First-principles data

NiRe2O8 (No. 147) by PBE -> mass density 4.88 g/cm3, decomposition energy (negative if stable) -81 meV atom⁻¹, atomization energy per atom 5.65 eV per atom
KCaF3 (No. 62) by r2SCAN -> volume per atom 16.5 Å3/atom
Tl2Hg3Ge2Te8 (No. 16) by r2SCAN+rVV10 -> B0 24 GPa
RbAuTe (No. 51) by HSE06 -> calculated energy gap 1.60 eV
TlSrSe2 (No. 166), spin polarization neglected by r2SCAN+rVV10 -> mass density 6.36 g/cm3, atomization energy per atom 3.65 eV per atom, DOS at the Fermi level 1.122 per eV per atom
TlInSe2 (No. 119) by HSEsol -> calculated Eg (direct) 1.82 eV, mass density 7.03 g/cm3, decomposition energy (negative if stable) 39 meV atom⁻¹; vs measured: TlInSe2 (TlSe type, I4/mcm): smallest direct gap 1.36 eV (single crystal, forbidden direct transition, extrapolated to zero pressure, optical absorption); TlInSe2 (tetragonal, I4/mcm): density 7.18 g/cm³ (single crystal, 293 K)
MnCoB (No. 63) by r2SCAN -> volume per atom 9.5 Å3/atom
K2NiF4-type Sr2HfO4 by DD-RSH-CAM with spin-orbit coupling -> calculated energy gap 6.71 eV
CoMn2O4 (I41/amd) by HSE06 -> bandgap calculated with the HSE06 hybrid functional 2.66 eV
ThPt2Cu (No. 62) by r2SCAN -> mass density 15.54 g/cm3, decomposition energy (negative if stable) 70 meV atom⁻¹, atomization energy per atom 6.22 eV per atom, DOS at the Fermi level 0.44 per eV per atom
MgBeS2 (No. 122) by r2SCAN -> B0 76 GPa
Nb2VS4 (No. 9) by r2SCAN+rVV10 -> calculated energy gap 0.19 eV